Computed values

r²SCAN molecular dynamics run on α-cristobalite SiO₂(101) with 4.9 F per square nanometre, onto which 4.9 HF per square nanometre were added, recoil ejection of HF from the surface, 0 K, 1.63 nm² cell, one trajectory, 1.106 eV kick of HF as one unit along the outward surface normal, not covalently bound, F 1.21 Å beneath the topmost atom (remark: may be off, as the trajectory didn't conserve energy well) finished: maximum retarding force on the recoiling HF fragment = 0.46 eV/Å, Δz(HF) at peak force = 1.60 Å, polar emission angle of HF on clearing the surface = 33 degrees, tangential translational energy of the HF fragment as it breaks free of the surface = 0.08 eV, ro-vibrational KE of HF upon detachment from the surface = 0.00 eV, kinetic energy of the substrate when the HF group clears the surface = 0.08 eV